{"compound": "(100)-oriented Y5SiSe4 surface", "space_group": "No. 87", "system": "18.1 Å thick film", "method": "GGA-PBEsol", "surface formation energy [J/m^2]": 1.00}
{"compound": "scandium carbide Sc4C3", "space_group": "No. 220", "method": "HSE", "electron effective mass [m_e]": 0.24}
{"compound": "In3Te", "space_group": "R-3m", "system": "neutral C interstitial, 28-atom cell, from the pure elements", "method": "HSE", "remark": "doubtful: it includes the strain energy of another functional's geometry", "defect formation enthalpy ΔHf [eV]": 3.03}
{"compound": "(110)-oriented SnGe2Se2Te surface", "space_group": "No. 36", "system": "11.4 Å thick film", "method": "HSE", "electron affinity (EA) [eV]": 3.47}
{"compound": "Fr2Tl3I5", "space_group": "C2/m", "method": "GGA-PBEsol", "θD^el [K]": 79.25}
{"compound": "Mg3PdAl3Ge2", "space_group": "P-62m", "system": "As substituting for Ge, 16.7% As", "method": "HSE", "density of states N(E) averaged over approximately EF ± 0.4 eV [states/eV per atom]": 0.143}
{"compound": "SnSiGe2", "space_group": "No. 6", "system": "neutral Va_Ge center (next to 2 Si and 2 Sn), 32-atom simulation cell, with respect to the elemental phases", "method": "GGA-PBEsol", "defect formation enthalpy ΔHf [eV]": 1.57}
{"compound": "PdPtNi3 intermetallic", "space_group": "No. 6", "method": "r²SCAN", "mean separation ⟨d⟩ between platinum and its 12 closest neighbors [Å]": 2.677, "mean separation ⟨d⟩ between palladium and its 12 closest neighbors [Å]": 2.645}
{"compound": "Cd3Zn2S3Se2", "space_group": "No. 44", "method": "PET-MAD-S 1.6 (machine-learned potential)", "cell volume per atom [A^3/atom]": 24.2}
{"compound": "Ga2Al2As3Sb", "space_group": "Cmm2", "system": "neutral As vacancy (site 2 of 2), 32-atom cell", "method": "GGA-PBEsol", "theoretical widest band gap in the vicinity of the Fermi level [eV]": 0.233, "theoretical HOMO-LUMO gap [eV]": 0.000}
{"compound": "BaCa3Ru4O12", "space_group": "Pm", "method": "r²SCAN", "density of states N(E) averaged over approximately EF ± 0.4 eV [states/eV per atom]": 0.301, "spin polarisation of the electronic states near the Fermi level [%]": -88.61, "maximum site-projected spin moment [μB]": 1.433}
{"compound": "ScNiAl4", "space_group": "P21/m", "system": "(110) surface, 3.8 Å film", "method": "GGA-PBEsol", "remark": "doubtful", "density of states N(E) averaged over approximately EF ± 0.2 eV [states/eV per atom]": 0.690}
{"compound": "V4Fe5Al", "space_group": "P4/mmm", "system": "(101) surface, 11.1 Å film", "method": "r²SCAN", "remark": "doubtful", "theoretical electronic band gap [eV]": 0.00}
{"compound": "zirconium titanium carbide ZrTiC2", "space_group": "No. 166", "system": "(11-20)-oriented surface, 9.5 Å thick film", "method": "r²SCAN", "average nearest-neighbor distance ⟨dNN⟩ [Å]": 2.112, "vertical distance between the film's topmost and bottommost nuclei [Å]": 7.966, "minimum atomic pair distance r_min [Å]": 2.035}
{"compound": "IrNi2Sb6", "space_group": "P-31m", "system": "(10-11) surface, 11.3 Å film", "method": "HISS", "E_vac − EF [eV]": 4.90}
{"compound": "Ta2Nb2SeS11", "space_group": "No. 6", "method": "rev-vdW-DF2", "density of states N(E) averaged over approximately EF ± 0.4 eV [states/eV per atom]": 0.198, "ΔE_mix vs. Pm Ta4SeS11 and Pm Nb4SeS11 [meV atom⁻¹]": -0.951}
{"compound": "lead manganese oxide PbMn2O6", "space_group": "No. 162", "system": "(11-20)-oriented surface, 9.8 Å thick film", "method": "HSE", "remark": "not the ground state; doubtful: it includes the strain energy of another functional's geometry", "surface formation energy [J/m^2]": 1.90}
{"compound": "Zr2VSi2", "space_group": "P4/mbm", "method": "PBEsol+DMFT", "largest long-lived d-shell local moment in the paramagnetic state [μB]": 0.525, "highest instantaneous on-site magnetic moment of the d electrons [μB]": 1.983, "quasiparticle mass renormalisation": 1.303}
{"compound": "LaZrNi4Ga2 intermetallic", "space_group": "No. 187", "method": "TM", "density of states N(E) averaged over approximately EF ± 0.4 eV [states/eV per atom]": 0.693}
{"compound": "r-TiAl2", "system": "Pd_Al center (next to 8 Al and 4 Ti), sublattice concentration 1/16", "method": "r²SCAN", "substitutional energy [eV]": -0.76}
{"compound": "(110)-oriented holmium phosphate surface", "space_group": "No. 141", "system": "7.3 Å thick film", "method": "CHGNet 0.3.0 (machine-learned potential)", "surface formation energy [J/m^2]": 0.76}
{"compound": "magnesium cadmium chloride MgCd2Cl6", "space_group": "No. 12", "system": "two-dimensional (2D) nanosheet, 1-layer", "method": "r2SCAN+D4", "electron affinity (EA) [eV]": 3.49}
{"compound": "Mo4InGeC2", "space_group": "No. 187", "system": "Cl_C center, sublattice concentration 1/8", "method": "vdW-DF3-opt2", "density of states N(E) averaged over approximately EF ± 0.4 eV [states/eV per atom]": 0.574}
{"compound": "TiAg4", "space_group": "I4/m", "system": "(100) surface, 16.1 Å film", "method": "HSE", "density of states N(E) averaged over approximately EF ± 0.2 eV [states/eV per atom]": 0.469}
{"compound": "YPt2Cu intermetallic", "space_group": "No. 139", "system": "(100)-oriented surface, 4.1 Å thick film", "method": "r2SCAN+SOC", "density of states N(E) averaged over approximately EF ± 0.2 eV [states/eV per atom]": 0.457}
{"compound": "Sc4PdZnAl2", "space_group": "R-3m", "system": "neutral Al vacancy, 32-atom cell, from the pure elements", "method": "r²SCAN", "defect formation enthalpy ΔHf [eV]": 1.51}
{"compound": "Ga2Al2AsSb3", "space_group": "No. 156", "system": "neutral Ga_Al center (site 2 of 2), 32-site supercell", "method": "optPBE-vdW", "density of states N(E) averaged over approximately EF ± 0.4 eV [states/eV per atom]": 0.049}
{"compound": "RuCu3Al8 intermetallic", "space_group": "No. 221", "method": "HSE", "density of states N(E) averaged over approximately EF ± 0.4 eV [states/eV per atom]": 0.351}
{"compound": "CdZn2S2Se", "space_group": "R3m", "system": "(11-20) surface, 9.8 Å film", "method": "LDA", "electron affinity (EA) [eV]": 4.36}
{"compound": "niobium vanadium gallium fluoride NbV2Ga3F18", "space_group": "No. 2", "method": "WC", "remark": "doubtful: it includes the strain energy of another functional's geometry", "ΔEf [eV/atom]": -2.68}
{"compound": "LaIr2Al2 intermetallic", "system": "(100)-cut slab, approximately 8 Å thick, indexed in the unit cell of the ordered structure", "method": "LDA", "theoretical electronic band gap [eV]": 0.00}
{"compound": "GeAs2Te4", "space_group": "No. 166", "system": "two-dimensional (2D) nanosheet, 1-layer", "method": "LDA", "electron effective mass [m_e]": 0.06}